First-principles data

* h-BN (P6_3/mmc), N-N pair (N_B–N_B), at the measured lattice, charge -1, spin 1/2, about C1 symmetry, nucleus: N with 2 B at 1.42 to 1.44 Å and 1 N at 1.46 Å, 4.13 Å from the atom with the most spin: HSE06 hybrid DFT (remark: a lower, rearranged state exists) isotropic ¹⁴N hfcc 8.67 MHz, dipolar hyperfine coupling T of ¹⁴N (A∥ = A_iso + 2T) 0.75 MHz, e²Qq/h (¹⁴N) 4.23 MHz, quadrupole asymmetry parameter 0.35, Voronoi atomic spin population ρ 0.014 electrons, s-projected spin magnetization within the atom's PAW sphere 0.003 electrons
* adsorbed N2H4 on Ru(0001) bearing 1.3 preadsorbed 2,3-dimethylbutadiene (dmbd) molecules per nm², 1.59 nm² cell, dmbd: 2,3-dimethylbutadiene: rev-vdW-DF2 (remark: this method missed its lab check on clean surfaces; the clean surface's cell may differ in width) adsorption energy penalty vs. the clean surface (positive = weaker binding) 0.27 eV
* W(CO)6 adsorbed on hydroxylated bixbyite In2O3(111), with 3.4 bridging OH per nm², coverage 0.56 per nm², intact: r2SCAN+rVV10 (remark: a bond of the surface opens) shortest O-In bond length between adsorbate and surface 2.29 Å, shortest C-O bond length between adsorbate and surface 1.26 Å, d_min(H···O) for O-H···O hydrogen bonds donated by the surface 2.04 Å, largest-magnitude change in C-O bond length on adsorption (signed) 0.225 Å, largest-magnitude change in W-C bond length on adsorption (signed) 0.191 Å
* CuCl(ads) → Cu(ads) + Cl(ads) on Al-terminated θ-CuAl2(001) with a preadsorbed Cu coverage of 5.5 nm⁻², A = 1.46 nm²: RPBE//rev-vdW-DF2 (remark: the layer has a lower arrangement that the search missed; the surface itself rearranges; the layer rearranges into a lower form than its reference; a lower path, on which other bonds change too, may exist) ETS − E(gas-phase reactant) -2.79 eV
* 4H-SiC, Mg-P pair (Mg_Si–P_Si), 4H polytype, charge +1, spin 1, on the quasi-cubic site of Si and the quasi-cubic site of Si, about C1 symmetry, nucleus: C with 3 Si at 1.85 to 1.87 Å and 1 Mg at 2.14 Å, 3.5 Å from the atom with the most spin: r2SCAN on HSE06 geometries (remark: in a test radical the isotropic part was over 25% off the all-electron value) isotropic HFCC for ¹³C 30.8 MHz, axial component b of the carbon-13 hyperfine tensor (A∥ = a + 2b) 20.9 MHz
* interstitial-type F defect in an electrode/dielectric/electrode stack of Ru(0001) and amorphous HfO2, interface 1, 7.4 Å from the electrode's outer plane, in the amorphous HfO2 film, 10.5×10¹³ /cm²: HSE06 hybrid DFT (remark: one site in one model; includes another atom's leaving its site; run without spin) number of electrons transferred from the defect to the electrode (Bader) -0.59, shortest bond distance from the F atom, to a neighboring Hf 2.130 Å, net atomic charge of F from Bader analysis -0.81 e
* α-BeO, interstitial Sb (Sb_i) diffusion, path: the lowest for long-range travel within one plane, charge -1: r2SCAN meta-GGA (remark: a rival form or path lies close; not checked against measurements) lowest principal value of the elastic dipole difference, saddle point minus orientation-averaged ground state (positive = expansive) -12.3 eV, middle eigenvalue of ΔP = P_saddle − ⟨P_ground state⟩, with ⟨ ⟩ the average over orientations (positive for lattice expansion) -4.8 eV, largest principal value of the saddle-point elastic dipole tensor relative to the orientationally averaged ground-state dipole tensor (positive for lattice expansion) 24.7 eV
* TiN(111) with a mixed O/OH termination (O:OH = 2:1) filling all sites of the next N layer, Ti atom (in Cl3Ti; bonded to 3 Cl, and to 3 O of the surface) of the adsorbed product of the step O-H* + TiCl4 → O-TiCl3* + HCl, adsorbed at an areal density of 1.08/nm²: RPBE ΔSCF on r2SCAN+rVV10 geometries (remark: its lab check passed, but had no case like this; an idealized termination; its calibration, in a metal, may not carry over; the product may have lower forms; less sure for a transition metal in a compound) Ti 2p3/2 core-level binding energy relative to EF (calibrated against one experimental peak) 456.01 eV
* ionization of the monoanion [Ru(C6H4O2)2(H2O)2]⁻ to the dianion [Ru(C6H4O2)2(OH)(H2O)]²⁻ and H⁺ in aqueous media, ligand, in any protonation state: catecholate: LC-ωPBE-D3(BJ)/SMD//B3LYP-D4 with no outer waters and a literature proton hydration energy (remark: the same calculation in ωB97M-V/SMD missed its lab check; the method's mean absolute error on like measurements is 4.1 log units) pK_a at 25 °C 12.5
* reconstructed variant of F-bearing amorphous SiO2, one impact of a neutral 25 eV Kr atom, target at 0 K, bombarded at normal incidence, line of incidence 0.56 Å from F (1.4 Å below the surface) and 0.92 Å from Si (2.3 Å below), depth zero at the highest host atom, negative on the vacuum side: r2SCAN molecular dynamics (remark: the total energy wasn't well conserved; one trajectory, not a mean; a learned potential made the glass) change in potential energy ΔU at t = 1.3 fs -0.02 eV, change in potential energy ΔU at t = 9.8 fs 0.13 eV, change in potential energy ΔU at t = 18.5 fs 1.72 eV, change in potential energy ΔU at t = 28 fs 5.81 eV, change in potential energy ΔU at t = 41.2 fs 5.75 eV, change in potential energy ΔU at t = 57.6 fs 9.49 eV
* amorphous InGaZnO4 with a surface OH density of 6.9 nm⁻², band of the symmetric C-H stretch of CH3 bonded to Al (2 modes per cell) at the reacting site after the step O-H* + AlMe3 → O-AlMe2* + CH4, simulation cell of 1.2 nm²: rev-vdW-DF2 (remark: not checked against measurements; one small patch, and a learned potential made the glass; the product may have lower forms) IR intensity per cell with the field normal to the surface 4.5 km/mol
* La2O3(s) (P-3m1), etch reaction 1/2 La2O3(s) + 3 Hacnac(g) → La(acnac)3(g) + 1.5 H2O(g) (acnac = 4-iminopent-2-en-2-olate): HSE06-D3(BJ)//r2SCAN+rVV10 (remark: only r2SCAN+rVV10 has a lab check's verdict) energy change of the overall reaction per etched atom 0.97 eV